DFT results

Formula & Symmetry & System & Functional & Remark & Result & measured \\
\hline
RaCoN$_{3}$ & C2/m & - & HISS & - & calculated band gap 1.0 eV & - \\
ZrTiSn2Se8 & P3m1 & neutral Sn vacancy (site 2 of 2), 48-atom cell & SCAN0 & doubtful: the moment doesn't fit the electron count, so bands are partly filled on this k-mesh & calculated gap between filled and empty levels 0.000 eV; net spin moment of the cell 1.47 μB; largest spin moment on one atom 0.299 μB & - \\
strontium phosphide (Sr$_{3}$P$_{2}$) & P$\bar{3}$m1 & (10$\bar{1}$0) slab, 8.8 Å thin film & HISS+SOC & - & electron affinity 3.3 eV & - \\
Cs$_{2}$NbClI$_{5}$ & I4mm & - & PET-OMat-S (machine-learned potential) & - & formation energy -1.2 eV per atom & - \\
(11$\bar{2}$0) PbSn$_{2}$Se$_{2}$Te surface & P3m1 & 4.3 Å thin film & DFT-HSE06 & - & ionization energy 5.0 eV & - \\
WPd$_{3}$ & - & slab model of the (100) surface, ~9 Å thick ({0001} of the parent hexagonal lattice), outermost Pd replaced by Pt & HSE12s & - & density of states within about 0.2 eV of the Fermi level 0.513 states/eV per atom & - \\
strontium copper oxychloride (Sr$_{2}$CuO$_{2}$Cl$_{2}$) & I4/mmm & S replacing Cl, 1/10 substitution & r2SCAN+SOC & doubtful: it includes the strain energy of another functional's geometry & substitution energy 2.4 eV & - \\
CrSb$_{3}$S$_{8}$ & R$\bar{3}$m & two-dimensional (2D) nanosheet, number of layers: 2 & rev-vdW-DF2 & - & magnetic moment 0.1 μB per atom & - \\
Al$_{2}$B$_{3}$P$_{4}$As & R3m & - & MACE-MPA-0 (machine-learned potential) & - & volume 15 Å³ per atom & - \\
Ca2PdCuAl4 & Amm2 & - & HISS & - & calculated band gap 0.0 eV & - \\
La4PoTe3 & Pm-3m & - & DFT-r2SCAN & - & formation energy -1.7 eV per atom & - \\
(110) V$_{3}$Al surface & P4/mmm & 8.6 Å thin film & DFT-HSE06 & - & calculated band gap 0.0 eV & bulk V3Al (phase not stated): band gap 0 eV (a metal, no gap) \\
CrTi2Te4 & C2/m & (110) surface, 7.2 Å film & DFT-PBEsol & - & surface energy 0.7 J/m² & - \\
Sc$_{5}$Sn$_{3}$ & P6$_{3}$/mcm & Ge replacing Sn, Ge doping level: 16.7% & DFT-PBEsol & - & density of states within about 0.4 eV of the Fermi level 0.752 states/eV per atom & - \\
TiV2MoN4 & P3m1 & W substituting for Mo, 1 in 4 & DFT-HSE06 & - & density of states within about 0.4 eV of the Fermi level 0.251 states/eV per atom & - \\
Ga$_{2}$S$_{2}$Te & I4$_{1}$md & - & DD-r2SCANH & - & calculated widest gap near the Fermi level 3.515 eV; calculated gap between filled and empty levels 3.515 eV & - \\
(100) VAu$_{3}$ surface & P4/nmm & 7.8 Å thin film & r2SCAN+SOC & doubtful: it includes the strain energy of another functional's geometry & surface energy 1.3 J/m² & - \\
(110) Sr$_{4}$Mg$_{3}$Ag surface & P4/mmm & 14.3 Å thin film & PET-OMAD-S (machine-learned potential) & - & surface energy 0.4 J/m² & - \\
Mg$_{5}$Si$_{3}$ & Fmmm & As replacing Si (5-fold site), 1/12 substitution & DFT-r2SCAN & - & lattice constant a 9.532 Å; lattice constant b 9.536 Å; lattice constant c 13.61 Å; mean distance from the doped site to its nearest neighbour 2.425 Å; change in volume per atom 0.077 % & - \\
LaY$_{3}$Zr$_{4}$O$_{14}$ & R$\bar{3}$m & - & DFT-r2SCAN & - & density 5.578 g/cm³; mean distance to the nearest neighbour 2.140 Å; lattice constant a 7.485 Å; lattice constant c 18.31 Å; mean distance from Zr to its 6 nearest neighbours 2.088 Å & - \\
Nb$_{6}$C$_{3}$N & R3 & - & DFT-r2SCAN & - & lattice constant a 5.428 Å; lattice constant c 15.12 Å & - \\
Zr$_{2}$Ta$_{4}$C$_{5}$Si & Pm & - & DFT (LDA) & - & density of states within about 0.4 eV of the Fermi level 0.314 states/eV per atom & - \\
Zn$_{4}$P$_{6}$N$_{12}$Se & I$\bar{4}$3m & - & DFT-r2SCAN & - & lattice constant a 8.225 Å & a = 8.239 Å (cubic) \\
HgMgZn2Te4 & Pm & - & WC & - & volume 32 Å³ per atom & - \\
manganese selenide (MnSe) & P6$_{3}$mc & - & DFT-r2SCAN & not the ground state & magnetic moment 2.5 μB per atom & - \\
TiSi$_{5}$C$_{6}$ & R3 & neutral C vacancy (site 1 of 4), 48-atom supercell, referenced to the pure elements & MACE-MPA-0 (machine-learned potential) & - & formation energy 1.3 eV & - \\
Ca$_{2}$H$_{3}$F & Pmc2$_{1}$ & - & DFT-r2SCAN & - & volume 12 Å³ per atom & - \\
Hf$_{2}$CuGa$_{2}$ & P4/mbm & - & PET-OMAD-S (machine-learned potential) & - & volume 17 Å³ per atom & - \\
Ba$_{3}$Au$_{3}$Ag$_{2}$ & Cmcm & - & DFT-HSE06 & - & density of states within about 0.4 eV of the Fermi level 0.389 states/eV per atom & - \\
La3Ru2Cu4 & C2/m & - & DFT-HSE06 & - & calculated band gap 0.0 eV & - \\
(010) Sn$_{3}$Si$_{6}$C surface & Imm2 & 5.9 Å thin film & DFT-PBEsol & - & work function 4.6 eV & - \\
SrScPt2In & I-4m2 & Hg substituting for In, 1 in 5 & MACE-MPA-0 (machine-learned potential) & - & substitution energy 0.5 eV & - \\